Computed values

Y4Rh4Si7 (Imm2, orthorhombic)
functional: DFT-r2SCAN
E_form: -1.02 eV atom⁻¹

Pb2CdF6 (P-3m1, trigonal)
functional: DFT-HSE06
E_form: -2.35 eV atom⁻¹

TlSr2Ta3O11 (P6_3/m, hexagonal)
functional: DFT-HSE06
E_form: -2.72 eV atom⁻¹

half-Heusler TiPtSn (F-43m, cubic)
functional: DFT-r2SCAN
E_form: -0.94 eV atom⁻¹

FePt5Ga2 (Cmmm, orthorhombic)
functional: DFT-r2SCAN
E_form: -0.50 eV atom⁻¹

LiAlS2 (I-42d)
functional: PBE0
E_form: -1.44 eV atom⁻¹

beta-MnO2 (P42/mnm)
functional: PBE+U
E_form: -1.68 eV atom⁻¹
experiment: formation enthalpy -520.9 kJ/mol (pyrolusite, 298 K)

LiPaO3 (I4_1/amd, tetragonal)
functional: DFT-PBE
E_form: -3.06 eV atom⁻¹

Hg2O (C2/c, monoclinic)
functional: r2SCAN+rVV10
E_form: -0.27 eV atom⁻¹

CaMg3VO5 (R3m)
functional: DFT-r2SCAN
E_form: -2.83 eV atom⁻¹

Pb3P2S8 (P2_13, cubic)
functional: r2SCAN+rVV10
E_form: -0.54 eV atom⁻¹

Li2BaSi6O14 (P2, monoclinic)
functional: DFT-r2SCAN
E_form: -2.93 eV atom⁻¹

Sc3SBr7 (P3m1, trigonal)
functional: r2SCAN+rVV10
E_form: -1.97 eV atom⁻¹

Zr2CCl2 (P-3m1)
functional: r2SCAN+rVV10
E_form: -1.79 eV atom⁻¹

CsMgNbO4 (F-43m, cubic)
functional: DFT-r2SCAN
E_form: -2.74 eV atom⁻¹

KNaCu2Te2 (P-3m1)
functional: r2SCAN+rVV10
E_form: -0.63 eV atom⁻¹